DFT results

Crystal  Space group  Method  Result  observed
cubic Mg4CoIr6P6  Im-3m  r2SCAN  ρ_calc 10.06 g/cm³; energy above the lowest-energy combination of other phases 55 meV/atom; cohesive energy (E_coh) 5.03 eV per atom; DOS(EF) 0.22 per eV per atom  -
triclinic PbFe7(SO4)8(OH)7·H2O  P1  r2SCAN+U+rVV10  ρ_calc 3.60 g/cm³; energy above the lowest-energy combination of other phases 23 meV/atom  -
rhombohedral GaTi32O16  R3m  r2SCAN  ρ_calc 5.13 g/cm³; energy above the lowest-energy combination of other phases 45 meV/atom; cohesive energy (E_coh) 5.97 eV per atom; DOS(EF) 0.33 per eV per atom  -
Y5Si4  Pnma  r2SCAN  ρ_calc 4.40 g/cm³; energy above the lowest-energy combination of other phases 12 meV/atom; cohesive energy (E_coh) 5.20 eV per atom; DOS(EF) 0.70 per eV per atom  Y5Si4 (phase not stated): density 4.51 g/cm³ (X-ray)